At the r²SCAN+rVV10 level, the etch step (*N)2(*NH)SiH + HCl(g) → (*N)(*NH)SiHCl + *NH (HCl breaking the Si-N back bond (to *N)) on β-Si3N4(0001) with 6.0 Si-H and 6.0 NH per nm² (1.50 nm² cell) (remark: so low a frequency is only rough) shows a lower bound on the transition state's imaginary frequency of 117 cm-1. At the DFT (r2SCAN) level, Siᵢ in C1 Hf1 (Fm3̄m) (remark: not checked against measurements) shows a solution energy (against bulk Si) of 5.62 eV. At the r²SCAN+rVV10 level, the reaction S-S + CH3OH → S-OCH3 + H-S of one molecule with one S-S bond in a-GeS₂ (at one 2.06 Å bond picked for a low transition state, with the attacked S bonded to 1 S and 1 Ge, and the leaving S to 1 S and 1 Ge at an angle of 100° to the bond, at the transition state) (remark: a learned potential made the glass; other bonds change too; the highest of 2 saddles; a higher saddle may lie on the way) shows an imaginary wavenumber with the rest of the glass held still of 653 cm-1, a distance from the attacked S to the leaving S of 2.09 Å, a distance from the attacked S to the molecule's O of 2.78 Å, a distance from the molecule's O to the transferred H of 1.49 Å and a distance from the leaving S to the transferred H of 1.49 Å. At the DFT (LDA) level, antipolar orthorhombic (Pbca) ZrO2 with Ga on 12.5% of the cation sites and compensating vacancies on 3.12% of the O sites (clamped to the polar phase's (111) plane at 0% biaxial strain, in its own lowest orientation, one quasi-random Zr28Ga4O62 cell) (remark: not checked against measurements) shows a shortest edge of the pseudocubic cell of 4.977 Å, a middle edge of the pseudocubic cell of 5.023 Å and a longest edge of the pseudocubic cell of 5.187 Å. At the binary-encounter-Bethe (BEB) theory on G0W0 levels//ωB97X-D3(BJ) level, gaseous InH(NEt2) (name: (diethylamido)hydridoindium) (remark: not checked against measurements) shows a total electron-impact ionization cross section at 8 eV of 0.0872 Å², a total electron-impact ionization cross section at 10 eV of 0.807 Å², a total electron-impact ionization cross section at 12 eV of 1.65 Å², a total electron-impact ionization cross section at 15 eV of 3.79 Å², a total electron-impact ionization cross section at 20 eV of 8.04 Å² and a total electron-impact ionization cross section at 30 eV of 14.0 Å². At the LAK on r²SCAN geometries level, an In atom (with a share of the trapped electrons; neighbours O at 2.21, 2.24 and 2.31 Å; nearest metal Zn at 2.84 Å; 2.73 Å from the defect) at interstitial H (charge -1; as a hydroxyl; nearest metals Zn at 2.3 Å, Zn at 2.4 Å, Zn at 2.4 Å, In at 2.7 Å and Zn at 2.8 Å) in amorphous ternary oxide containing indium and zinc in a mole ratio of 1 to 3 (remark: such values missed their lab check, which had only other elements; a learned potential made the glass; it may ionize in a larger cell; metals trap two of the electrons, and in HSE06 such forms are almost never as stable as charge +1; includes a lasting rearrangement of the glass) shows a quadrupole coupling C_Q of ¹¹⁵In of 318 MHz and a field-gradient asymmetry η of 0.48. According to RPBE on r²SCAN geometries, Cd_{Ti} in B2 Ti1 (P6/mmm) (remark: not checked against measurements; may not be converged with the cell's size) has a solution energy (against bulk Cd and bulk Ti) of 6.69 eV. At the HSE06 on r²SCAN geometries level, an O atom (bonded to 1 In and 2 Ga; 3.99 Å from the defect) (the higher in coupling of 2 such) at interstitial H (charge +1; as a hydroxyl; nearest metals Ga at 2.4 Å, Ga at 2.6 Å, Ga at 2.7 Å, In at 2.8 Å and In at 2.9 Å) in amorphous ternary oxide containing indium and gallium in a mole ratio of 1 to 5 (remark: such values missed their lab check; a learned potential made the glass) shows a quadrupole coupling C_Q of ¹⁷O of 5.73 MHz. At the r²SCAN-D4 on a saddle from the learned potential OrbMol-v2 level, the homogeneous gas-phase protolytic reaction between W(CH₃O)₂Cl₃ and CH₃OH producing W(CH₃O)₃Cl₂ and HCl (remark: not checked against measurements; DFT didn't confirm this saddle; strong spin-orbit coupling is left out) shows a transition-state electronic energy relative to the separated reactants (doublet path) of -19.3 kJ/mol. According to r²SCAN+rVV10//rev-vdW-DF2, AlH₃(N(CH₃)₃)* decomposition to AlH₃* and N(CH₃)₃* over Pt(111) (remark: this method puts whole depositions too far uphill) has a reaction energy (each species adsorbed separately) of -3.71 eV. At the DFT (r2SCAN) level, Be-doped AlSb (F-43m, 5.4×10²⁰ cm⁻³, 3.12% of Al sites substituted) (periodically repeated neutral impurities, r2SCAN+rVV10 lattice of the pure host) (remark: not checked against measurements) shows a mean linear lattice strain if the cell were freed of -0.267 %, a linear lattice strain per dopant density of -4.99 Å³ and a calculated change in the band gap from the dopants' lattice strain alone of -0.011 eV. According to DFT (r2SCAN), tantalum atom replacing aluminum at the Σ3 [11̄0](112) symmetric tilt grain boundary in RhAl of CsCl type (one impurity atom per 0.87 nm²) (remark: not checked against measurements) has a Rice-Wang change in the work of separation per solute atom (negative if embrittling) (solute at its most stable site on either fracture surface) of -0.31 eV, a change in the work of separation per area (solute at its most stable site on either fracture surface) of -0.06 J/m² and a free-surface segregation energy from a substitutional site in bulk RhAl (negative if bound) (solute at its most stable site on either fracture surface) of -1.00 eV. According to hybrid DFT (HSE06), Ru_{C} in C (Fd3̄m) (charge +1, spin 1/2, about D2d symmetry, nucleus: C with 4 C at 1.53 to 1.55 Å, 3.92 Å from the atom with the most spin, mean of 4 alike) has a principal ¹³C hyperfine value (smallest in size) of 2.85 MHz, a principal ¹³C hyperfine value (middle in size) of 2.98 MHz, a principal ¹³C hyperfine value (largest in size) of 6.13 MHz and a core-polarization part of the isotropic ¹³C hyperfine coupling of -0.72 MHz. According to r²SCAN+rVV10, the band of the rock of CH3 bonded to Si (the highest in wavenumber of 3 such; 2 modes per cell) at the reacting site after the step O-H* + SiMe3(NEt2) → O-SiMe2(NEt2)* + CH4 on amorphous SiO₂ surface carrying 4.1 × 10¹⁴ OH/cm² (in-plane cell area of 1.5 nm²) (remark: such values missed their lab check in r2SCAN+rVV10; one small patch, and a learned potential made the glass; the product may have lower forms) has a harmonic wavenumber of the band's lowest mode of 833 cm-1, a harmonic wavenumber of the band's highest mode of 853 cm-1, a harmonic wavenumber (as seen by a field normal to the surface) of 848 cm-1 and a harmonic wavenumber (as seen by a field parallel to the surface) of 835 cm-1. At the harmonic transition-state theory on rev-vdW-DF2 level, CH₃CHCH(ads) → CH₂CHCH(ads) + H(ads) on the Ir(100) surface (remark: this method missed its lab check on barriers) shows a log10 of the forward rate constant in s⁻¹ (200 °C) of 9.0, a log10 of the forward rate constant in s⁻¹ (300 °C) of 9.6, a log10 of the forward rate constant in s⁻¹ (400 °C) of 10.0 and a log10 of the backward rate constant in s⁻¹ (300 °C, per site at unit coverages) of 3.7. At the hybrid DFT (HSE06) level, Nb_{Si} in 4H-SiC (4H polytype, charge -1, spin 1, on the quasi-cubic site of Si, about C3v symmetry, nucleus: Si with 4 C at 1.88 to 1.90 Å, 4.52 Å from the atom with the most spin, mean of 3 alike) shows a net spin on the atom (in its Voronoi cell) of 0.002 electrons.